Calculated properties

## Ru$_{3}$Ni$_{2}$ in R-3m, no. 166, on the lattice of Co3Ni2
DFT-r2SCAN results
mean distance to the nearest neighbour: 2.409 Å
mean distance from the Ru site to its 12 nearest neighbours: 2.497 Å